InGaZnO4 quenched into the amorphous state at 3 K ps⁻¹, O atom (bonded to 2 Ga and 1 Zn; 2.63 Å from the defect) at interstitial H (charge -1; as H on metal; nearest metals Zn at 1.8 Å, In at 2.0 Å, Zn at 2.1 Å, Ga at 3.1 Å and Ga at 3.4 Å) by LAK on r2SCAN geometries (remark: such values missed their lab check; a learned potential made the glass; usually not the lowest form at this charge; includes a lasting rearrangement of the glass) -> ¹⁷O quadrupole coupling C_Q (eQV_zz/h) 4.97 MHz